DFT results

With DFT-PBEsol, we obtain for N solute at the Σ9 (114)[1$\bar{1}$0] STGB in fcc Cu (0.92 solute atoms per nm²) (remark: the same calculation in r2SCAN missed its lab check; a lower structure may exist) a solute segregation energy from its most stable site in bulk Cu to the most favourable segregation site (negative for exothermic segregation) of -0.54 eV. Calculations on a knocked-on gallium atom in ordered In$_{0.5}$Ga$_{0.5}$As (CuAu-ordered zinc blende structure, bonded to 4 As, 144-atom cell at 0 K, kicked about 3° off [111], 5° from pointing at a bonded neighbour, on a line that passes 0.2 Å from the As atom 2.5 Å ahead, one trajectory after a recoil of 13.1 eV) with PBEsol on r2SCAN geometries (remark: not checked against measurements) yield a highest potential energy of any trajectory frame, referenced to the ideal crystal of 9.04 eV.